Simulation summary

1. NH3OF4 [R3, rhombohedral]: BSE on r²SCAN linear dichroism in N K-edge XAS 26.071 Mb, Bethe-Salpeter exciton binding energy Eb of the first N 1s absorption peak 9.0 eV
2. CNBr [Pmmn, orthorhombic]: BSE on r²SCAN linear dichroism in N K-edge XAS 15.009 Mb, Bethe-Salpeter exciton binding energy Eb of the first N 1s absorption peak 4.8 eV
3. NF6H [I-4m2, tetragonal]: BSE on r²SCAN linear dichroism in N K-edge XAS 0.859 Mb, Bethe-Salpeter exciton binding energy Eb of the first N 1s absorption peak 7.4 eV